According to DFT (PBE), cubic perovskite strontium ferrate(IV) (#221) (ISPIN = 1) has a mean atomic volume of 11.0 Å^3/atom.